First-principles data

1. orthorhombic TaMoO$_{4}$ (Cmmm, no. 65): r2SCAN+U field gradient Vzz (Ta) -30.8 ×10²¹ V/m², field gradient's asymmetry (Ta) 0.92, quadrupole coupling size (Ta) 2361 MHz, highest NQR line (Ta) 460 MHz, field gradient Vzz (Mo) 4.88 ×10²¹ V/m², field gradient's asymmetry (Mo) 0.07
2. rhombohedral KNaPb$_{2}$Br$_{6}$ (R3, no. 146): r2SCAN+rVV10 field gradient Vzz (K) 0.84 ×10²¹ V/m², field gradient's asymmetry (K) 0.00, quadrupole coupling size (K) 1.22 MHz, highest NQR line (K) 0.611 MHz, field gradient Vzz (Na) 0.111 ×10²¹ V/m², field gradient's asymmetry (Na) 0.00
3. monoclinic KEuGeS$_{4}$ (P2$_{1}$, no. 4): r2SCAN+rVV10 field gradient Vzz (K) 0.91 ×10²¹ V/m², field gradient's asymmetry (K) 0.32, quadrupole coupling size (K) 1.33 MHz, highest NQR line (K) 0.674 MHz, field gradient Vzz (Ge) -2.68 ×10²¹ V/m², field gradient's asymmetry (Ge) 0.59
4. tetragonal Ba$_{2}$AgO$_{2}$Cl$_{2}$ (I4/mmm, no. 139): r²SCAN field gradient Vzz (Ag) 2.47 ×10²¹ V/m², field gradient's asymmetry (Ag) 0.00, field gradient Vzz (Ba) -2.50 ×10²¹ V/m², field gradient's asymmetry (Ba) 0.00, quadrupole coupling size (Ba) 14.2 MHz, highest NQR line (Ba) 7.12 MHz
5. orthorhombic NbCoRhIr (Pmmm, no. 47): r²SCAN field gradient Vzz (Nb) 2.47 ×10²¹ V/m², field gradient's asymmetry (Nb) 0.36, quadrupole coupling size (Nb) 19.1 MHz, highest NQR line (Nb) 3.15 MHz, field gradient Vzz (Co) -3.81 ×10²¹ V/m², field gradient's asymmetry (Co) 0.63
6. C14H20ClIrN2S (P-1): r2SCAN+rVV10 field gradient Vzz (S) 18.9 ×10²¹ V/m², field gradient's asymmetry (S) 0.15, quadrupole coupling size (S) 31.6 MHz, highest NQR line (S) 15.9 MHz, field gradient Vzz (Cl) 12.4 ×10²¹ V/m², field gradient's asymmetry (Cl) 0.13
7. tetragonal MnFe$_{2}$NiN (P4/mmm, no. 123): r²SCAN field gradient Vzz (Mn) -4.95 ×10²¹ V/m², field gradient's asymmetry (Mn) 0.00, quadrupole coupling size (Mn) 39.5 MHz, highest NQR line (Mn) 11.9 MHz, field gradient Vzz (Fe) -6.52 ×10²¹ V/m², field gradient's asymmetry (Fe) 0.44
8. triclinic RbAg$_{2}$VCl$_{8}$ (P-1, no. 2): r2SCAN+rVV10 field gradient Vzz (V) 5.33 ×10²¹ V/m², field gradient's asymmetry (V) 0.54, quadrupole coupling size (V) 6.71 MHz, highest NQR line (V) 1.39 MHz
9. monoclinic Sr$_{2}$Ga$_{2}$Sn$_{3}$ (C2/m, no. 12): r²SCAN field gradient Vzz (Sr) 2.55 ×10²¹ V/m², field gradient's asymmetry (Sr) 0.71, quadrupole coupling size (Sr) 18.8 MHz, highest NQR line (Sr) 3.00 MHz, field gradient Vzz (Ga) 4.51 ×10²¹ V/m², field gradient's asymmetry (Ga) 0.06
10. V12Al3As (Pmmm): r²SCAN field gradient Vzz (As) -1.26 ×10²¹ V/m², field gradient's asymmetry (As) 0.03, quadrupole coupling size (As) 9.49 MHz, highest NQR line (As) 4.75 MHz
11. orthorhombic PdIn$_{2}$ (Fddd, no. 70): r²SCAN field gradient Vzz (Pd) -5.49 ×10²¹ V/m², field gradient's asymmetry (Pd) 0.06, quadrupole coupling size (Pd) 87.6 MHz, highest NQR line (Pd) 26.3 MHz
12. orthorhombic Cs$_{2}$WSe$_{4}$ (Pnma, no. 62): r2SCAN+rVV10 field gradient Vzz (W) 1.82 ×10²¹ V/m², field gradient's asymmetry (W) 0.81